Calculated properties

We ran r²SCAN+rVV10 on a Si dangling bond with mixed back-bonding (two O, one Si) near SiO2-covered Si(111) (1.4 Å into the amorphous SiO2 from interface 1, total charge 0, reaction: Si-H + HF → Si-F + H2) (remark: one path at one site in one model; the products have a lower arrangement; not checked against measurements) and found that its final-state energy E_FS measured from the neutral passivated site and gas-phase HF at infinite separation is -1.25 eV.
When a dangling bond on an As atom back-bonded to one As, one Ga and one In, near the interface between Al2O3 and In0.5Ga0.5As(001) terminated by As (1.4 Å into the In0.5Ga0.5As from interface 2, the lower As-terminated (001) face of In0.5Ga0.5As against Al2O3, total charge 0, reaction: among the atoms of As-H + HF, a step that breaks As-H, As-H and Al-F and forms As-F and H-H) is calculated with HSE06 (remark: one path at one site in one model; an end point may not be fully relaxed; the path dips below its end; not checked against measurements), the final-state energy E_FS measured from the neutral passivated site and gas-phase HF at infinite separation is 0.73 eV.